First-principles data

MACE-MPA-0 (machine-learned potential) gives Zn3HgS4 (P63mc) an energy of mixing from ZnS and HgS in the P63mc structure of 11.49 meV/atom.